Computed values

compound & case & theory & remark & result \\
\hline
otherwise hydrogen-terminated Si(110) surface & those unreacted Si-H bonds that were held in place (9 per cell) around the step GeH4(g) → GeH3* + H* (at two bonded surface atoms (bare Ge and bare Ge)), lateral cell size 1.3 nm² & finite-field PBEsol & not checked against measurements; each bond is taken as a local mode & summed infrared intensity of their stretches (before the step, field normal to the surface) 65 km/mol \\
α-cristobalite SiO₂(101) surface with 4.9 single silanol groups per nm² & those unreacted O-H bonds that were held in place (5 per cell) around the step Hf-O-H* + SiH3(NiPr2) → Hf-O-SiH3* + HNiPr2 (earlier: HfCl4 binds at O-H and loses Cl as HCl, then H2O replaces the grafted group's Cl with OH, releasing HCl (three times)), lateral cell size 1.6 nm² & finite-field PBEsol & not checked against measurements; the product may have lower forms; each bond is taken as a local mode & summed infrared intensity of their stretches (after the step, field normal to the surface) 278 km/mol \\